Calculated properties

formula; functional; remark; computed E_gap (excl. tail states) [eV]
a-Te43As35Ge15Si7; HSE; a learned potential made the glass; 1.410
a-Se64Ge21Si15; HSE; a learned potential made the glass; 2.405
a-Se43Ge28As18Si11; HSE; a learned potential made the glass; 1.903
amorphous Sb17Si11Te50.4S21.6; HSE; a learned potential made the glass; 1.556
a-As39S28.7Se18.3Si14; HSE; a learned potential made the glass; 2.395
a-Ge35Se29.5Si13Te11.5Sb11; HSE; a learned potential made the glass; 1.527
amorphous As25Si15Se37.8Te22.2; r2SCAN+D3; a learned potential made the glass; 1.445
a-Te45Ge36Sb19; HSE; a learned potential made the glass; 1.208